DFT results

When an O atom (bonded to 2 In and 1 Ga at 1.83 to 2.15 Å) in a-InGaZnO$_4$ at a low density of 5.24 g/cm³ (defect-free quenched configuration #1) is calculated with r²SCAN with semicore states (remark: such values missed their lab check; a learned potential made the glass), the electric quadrupole coupling constant C_Q of the O-17 nucleus is 5.04 MHz.